Computed values

Crystal; Symmetry; Case; Method; Remark; Result
ordered W0.75Mo0.25S0.5Se1.5; Cm; W-site Nb (next to 6 Se), 1 in every 6 substituted; HSE06+D3(BJ); doubtful; "cell spin magnetic moment 0.251 μB; largest local magnetic moment (spin contribution) 0.094 μB"
scheelite-type BaWO4; -; W-site Bi, 1 in every 4 substituted; r2SCAN; -; "cell spin magnetic moment 1 μB; largest local magnetic moment (spin contribution) 0.285 μB"
AgAlGeO4; I-4; Al-site Pb, 1 in every 5 substituted; r2SCAN; -; "cell spin magnetic moment 1 μB; largest local magnetic moment (spin contribution) 0.147 μB"
Ba2NiTe4O10Cl2; P-1; neutral Te vacancy (3-fold site), calculated in a cell of 38 atoms; N12; -; "cell spin magnetic moment 2 μB; largest local magnetic moment (spin contribution) 0.671 μB"
Tl3TeO3F3; R3; Zn substituting for Tl (next to 3 F and 3 O), 1 in 9; WC; -; "cell spin magnetic moment 0.998 μB; largest local magnetic moment (spin contribution) 0.183 μB"
alpha-cristobalite GeO2; P41212; Rh substituting for Ge, 1 in 8; PBEsol; -; "cell spin magnetic moment 1 μB; largest local magnetic moment (spin contribution) 0.609 μB"
KYIn2Cl6; R3; In-site Cd (site 2 of 2), 1 in every 6 substituted; BEEF-vdW; -; "cell spin magnetic moment 1 μB; largest local magnetic moment (spin contribution) 0.365 μB"
RbGaBiH; P3m1; neutral Bi vacancy, calculated in a cell of 36 atoms; AM05; doubtful; "cell spin magnetic moment 0.498 μB; largest local magnetic moment (spin contribution) 0.035 μB"
NaRhS2; R-3m; neutral Rh-on-S antisite, 28-atom cell; AM05; -; "cell spin magnetic moment 1 μB; largest local magnetic moment (spin contribution) 0.505 μB"
CaMgF4; C2/c; neutral Cu interstitial, calculated in a cell of 24 atoms; r2SCAN; -; "cell spin magnetic moment 1 μB; largest local magnetic moment (spin contribution) 0.146 μB"
Sc4In2AlN7; Imm2; neutral N vacancy (site 2 of 7), calculated in a cell of 28 atoms; LDA; doubtful; "cell spin magnetic moment 0.000 μB; largest local magnetic moment (spin contribution) 0.000 μB"
wurtzite BN; -; N-site Cl, 1 in every 36 substituted; r2SCAN; -; "cell spin magnetic moment 1.919 μB; largest local magnetic moment (spin contribution) 0.160 μB"
Na4UO5; I4/m; neutral Na self-interstitial, calculated in a cell of 40 atoms; PBEsol; -; "cell spin magnetic moment 1 μB; largest local magnetic moment (spin contribution) 0.211 μB"
Hf2ZrS4Se2; P3m1; Se-site I (next to 3 Hf), 1 in every 8 substituted; r2SCAN+D3(BJ); doubtful; "cell spin magnetic moment 0.267 μB; largest local magnetic moment (spin contribution) 0.032 μB"
In6PAs4Sb; P3m1; neutral In vacancy (site 2 of 6), calculated in a cell of 36 atoms; PBEsol; doubtful: the moment doesn't fit the electron count, so bands are partly filled on this k-mesh; "cell spin magnetic moment 0.758 μB; largest local magnetic moment (spin contribution) 0.137 μB"
Mg2PdZn5; I4/mmm; Mg-site Mn, 1 in every 8 substituted; HSE06; doubtful; cell spin magnetic moment 4.221 μB